Calculated properties

β-Si3N4(0001) with 6.0 × 10¹⁴ NH2/cm² and 6.0 × 10¹⁴ NH/cm², etch step (*N)2(*NH)SiF + HF(g) → (*N)2SiF2···*NH2 (HF adding across the Si-N back bond (to *NH); biaxially strained by +4%), A_cell = 1.62 nm² by r²SCAN+rVV10 (remark: this method missed its lab check on barriers; a higher saddle may lie on the way) -> activation energy from the adsorbed state 1.16 eV, transition-state energy relative to the separated reactants 0.42 eV, reverse activation energy 0.40 eV